| compound | space group | system | functional | avg. NN distance r_NN [Å] | mean Al-site bond distance (CN = 11) [Å] |
|---|---|---|---|---|---|
| MgAl | C2/m | cell parameters taken from MgGa | DFT-r2SCAN | 2.836 | 2.943 |